We ran BEEF-vdW on the (110) surface of Ga2I3 (P21/c) (10.2 Å film) (remark: doubtful: a missing or small moment may come from starting with too little spin, or none) and found that its work function is 5.1 eV.